DFT results

| Crystal | Case | Method | Remark | Defect formation enthalpy in charge state -2 [eV] | Defect formation enthalpy in charge state -3 [eV] | Defect formation enthalpy in charge state -4 [eV] |
|---|---|---|---|---|---|---|
| melt-quenched amorphous HfO₂ | hafnium-site vacancy, averaged over sites, EF = E_VBM, μ_Hf from hcp Hf | DFT (r2SCAN) | the same calculation in HSE06 failed its lab check; a learned potential made the glass | 14.78 | 16.31 | 17.34 |